Calculated properties

Calculations on the etch step XeF2(g) → 2 F (each on 1 Ge) + Xe (near the surface, with no covalent bond to it) (XeF2 breaking its Xe-F bond) on bare Ge(100) slab with p(2×2) dimer buckling (1.28 nm² surface cell) with HSE06-D3(BJ)//r2SCAN+rVV10 (remark: not checked against measurements) yield a product energy minus the sum of the isolated reactant energies of -6.10 eV.
Calculations on a Zn atom (bonded to 4 O; 2.81 Å from the defect) at an O vacancy (charge 0; the missing O was bonded to 4 Zn; nearest metals Zn at 1.5 Å, Zn at 1.7 Å, Zn at 2.0 Å, Zn at 2.1 Å and Zn at 2.8 Å) in a-GaZnO (Ga:Zn = 1:5) with DFT (r2SCAN) (remark: such values missed their lab check; a learned potential made the glass) yield a ⁶⁷Zn quadrupolar coupling constant C_Q of -16.4 MHz and a quadrupolar asymmetry of 0.76.